LDA predicts that rhombohedral TlRbI₂ (R3m, rhombohedral) has a formation energy of -1.3 eV per atom.

r²SCAN+rVV10 gives K4Na2AsSb (P-6m2) a formation energy of -0.5 eV per atom.

SevenNet-0 (machine-learned potential) predicts that tetragonal Ga₂Se₅ (I4/m, tetragonal) has a formation energy of -0.4 eV per atom.

HSE06 predicts that AlHfZn (I4mm) has a formation energy of -0.2 eV per atom.

r²SCAN+SOC gives rhombohedral Al₄GaSb₃As₂ (R3m, rhombohedral) (remark: doubtful: it includes the strain energy of another functional's geometry) a formation energy of -0.3 eV per atom.

BLYP+D3(BJ)+SOC predicts that rhombohedral SbAsN₆ (R3, rhombohedral) has a formation energy of 1.2 eV per atom.

MS-B86bl gives trigonal Mn₂CaAs₂ (P3̄m1, trigonal) (remark: not the ground state) a formation energy of -0.6 eV per atom.

PBEsol gives Cs2PtI2Br2 (Pmm2) a formation energy of -1.2 eV per atom.

MACE-MPA-0 (machine-learned potential) gives Hf2GaN (R3m) a formation energy of -1.1 eV per atom.

LDA predicts that trigonal Hf₂C (P3̄m1, trigonal) (remark: doubtful: it includes the strain energy of another functional's geometry) has a formation energy of -0.7 eV per atom.

r2SCAN gives orthorhombic caesium nitrite (Amm2, orthorhombic) a formation energy of -1.0 eV per atom. In experiments on CsNO2 (Pm-3m), the formation enthalpy is -369.45 kJ/mol (298.15 K).

r²SCAN+rVV10+SOC gives tetragonal Ba₄Cl₃FAt₄ (I4̄2m, tetragonal) a formation energy of -2.5 eV per atom.